DFT results

Ho2Zn17 (P63/mmc) by r2SCAN meta-GGA => electronic density of states at the Fermi level N(E$_F$) 0.23 per eV per atom
IrFe$_2$Si (F-43m, cubic) by r2SCAN meta-GGA => reflectivity for light of wavelength 450 nm 46 %, reflectivity for light of wavelength 550 nm 64 %, reflectivity for light of wavelength 633 nm 62 %, reflectivity for light of wavelength 650 nm 60 %